CuAu-I ordered In0.5Ga0.5As, As_i; r2SCAN+rVV10 with HSE06 band edges; (+1/0) level relative to the valence band maximum 0.54 eV; (+1/0) level's depth below the conduction band minimum 0.17 eV
A-type lanthanum oxide, Sr_La; PBE0; (0/-1) level relative to the valence band maximum 0.87 eV
carbon (C) [Fd-3m, #227], Mg_i; r2SCAN with HSE06 band edges (remark: further charges may be stable); (+2/+1) level relative to the valence band maximum 2.27 eV; (+2/+1) level's depth below the conduction band minimum 3.04 eV; (+1/0) level relative to the valence band maximum 3.10 eV; (+1/0) level's depth below the conduction band minimum 2.20 eV
tetragonal barium molybdate, O_i; r2SCAN with HSE06 band edges; (+3/+2) level relative to the valence band maximum 0.62 eV; (+3/+2) level's depth below the conduction band minimum 4.97 eV; (+2/+1) level relative to the valence band maximum 0.72 eV; (+2/+1) level's depth below the conduction band minimum 4.86 eV; (+1/0) level relative to the valence band maximum 1.08 eV; (+1/0) level's depth below the conduction band minimum 4.50 eV